First-principles data

Q: What does HSE06 ΔSCF on r²SCAN geometries give for P on the Al site (P(Al)) in α-Al2O3 in R-3c (charge -2, atom: Al with 6 O at 1.82 to 2.35 Å, 2.5 Å from the defect) (remark: such values missed their lab check, which had only other elements)?
A: The core-level Al 2p binding-energy shift (relative to the perfect crystal) is -0.69 eV.

Q: What does HISS + one-dimensional multiphonon theory with HSE06 coupling give for a vacancy of In in bixbyite In2O3 in Ia-3 (on the In site with 6 O neighbours at a mean 2.19 Å, net spin 1 μB at charge 0 and 0 μB at charge -1) (remark: one charge is never the lowest (negative U); other routes probably dominate; such values missed their lab check badly, and real capture can be far faster)?
A: The direct multiphonon capture cross-section at 300 K (electron capture at charge 0) is 6.1e-21 cm².

Q: What does r2SCAN give for the Ta-doped Σ5 (310)[001] symmetric tilt grain boundary in bcc Mo (solute coverage 1.27 atoms/nm²) (remark: this method missed its lab check; the solute's site lies off the boundary plane)?
A: The segregation energy from its most stable site in bulk Mo (negative if bound) (most stable site) is 0.03 eV.

Task: estimate the LAK on r²SCAN geometries result for an In atom (bonded to 5 O at 2.09 to 2.20 Å) in a-InGaZnO4 at a low density of 5.24 g/cm³ (defect-free, melt-quenched sample 5) (remark: such values missed their lab check, which had only other elements; a learned potential made the glass).
Answer: quadrupole coupling C_Q of ¹¹⁵In -220 MHz

Task: estimate the r²SCAN+rVV10 result for AlMe2Cl adsorbed on β-Si3N4(10-10) with 4.5 NH2 and 4.5 NH per nm² (adsorbed as the whole molecule, 0.76 per square nanometre).
Answer: shortest bond from adsorbate Al to surface N 1.99 Å, shortest hydrogen bond (N-H···Cl, from the surface's H to the acceptor) 2.36 Å, largest change in Al-Cl bond length on adsorption 0.106 Å and largest change in Al-C bond length on adsorption 0.043 Å

Task: estimate the r²SCAN+rVV10 result for lone platinum adatom on suspended monolayer 1H-MoTe2 with one oxygen dopant replacing an Te atom of the upper face (remark: this method missed its lab check).
Answer: binding energy (at its deepest site, against the free atom, positive if bound) 3.96 eV, energy relative to the free atom (at the transition state for passing through) -2.85 eV, energy relative to bulk Pt (at its deepest site) 2.15 eV, energy relative to bulk Pt (at the transition state for passing through) 3.26 eV, energy relative to an adatom on the pristine sheet (at its deepest site) -0.33 eV and energy relative to an adatom on the pristine sheet (at the transition state for passing through) 0.78 eV

Q: What does ωB97X-D3(BJ) give for gaseous GeMe(NMe2)⁻ (doublet, anion of: (dimethylamido)(methyl)germanium)?
A: The Hirshfeld charge on the Ge atom is -0.30 e, the Hirshfeld charge on the methyl ligand is -0.29 e, the Hirshfeld charge on the dimethylamido ligand is -0.41 e, the Hirshfeld spin population on the Ge atom is 0.79, the Hirshfeld spin population on the methyl ligand is 0.08 and the Hirshfeld spin population on the dimethylamido ligand is 0.13.

Task: estimate the transition-state theory on RPBE//r²SCAN+rVV10 result for the reaction BH2* → BH* + H* (decomposition of an adsorbed fragment; the group's H moves to a surface Si atom that is three or more bonds from its site, and its B atom bonds to a surface Si atom that is two bonds from its site) at the two atoms of one dimer (Si-BH2 and Si-H) on otherwise clean Si(001) 2×1 surface with one Ge atom in the nearest equivalent outermost-layer site not bonded to the site (in-plane supercell area 2.36 nm²) (remark: r2SCAN+rVV10 missed its lab check on barriers; a bare dimer is flat rather than buckled in some state; a spin crossing wasn't calculated; a structure isn't fully relaxed; the surface rearranged as it relaxed).
Answer: log10 of the rate constant of crossing the barrier in s⁻¹ (400 °C) 0.1, log10 of the rate constant of crossing the barrier in s⁻¹ (600 °C) 3.2, log10 of the rate constant of crossing the barrier in s⁻¹ (800 °C) 5.1 and log10 of the rate constant of crossing the barrier in s⁻¹ (1000 °C) 6.5

Q: What does r2SCAN give for CuAu3 in Pm-3m (remark: not checked against measurements)?
A: The share of the Fermi surface area (open sheets) is 56 % and the share of the Fermi surface area (closed hole pockets) is 44 %.

Task: estimate the HISS result for a •N≡Si2Al center near the Si3N4 interface with polar Al0.25Ga0.75N surfaces (1.2 Å into the amorphous Si3N4 from interface 1, the metal face, (0001), of Al0.25Ga0.75N against Si3N4, total charge 0, reaction: N• + H2 → N-H + H) (remark: one path at one site in one model; the released atom ends up bonded, not free; an end point may not be fully relaxed; the start is hardly a minimum; more than one step, with one saddle converged; no saddle lies above both ends; not checked against measurements).
Answer: forward barrier 0.00 eV

Task: estimate the ωB97M-V//r²SCAN+rVV10 result for the reaction MoOCl4 → MoOCl3* + Cl* (opening one of the surface's Si-O bonds) on amorphous SiO2 functionalized with 4.1 Si-CH3 groups per square nanometer (in-plane cell area 1.45 nm²) (remark: not checked against measurements; may include the release of crowding strain; one patch of a glass that a learned potential made; the slab may have a lower form).
Answer: reaction energy (from the separated reactants to the adsorbed products) 0.23 eV

Q: What does r²SCAN+rVV10 give for the reaction Ga(CH3COO)3* → Ga vacancy + Ga(CH3COO)3(g) at a top Ga atom (originally bonded to 3 F and 2 O) on fluorinated β-Ga2O3(010), with 11.6 F per nm² (1.37 nm² cell) (remark: not checked against measurements; a state may be metastable; the surface is metastable, as it has a lower form)?
A: The desorption energy of the etch product is 5.69 eV.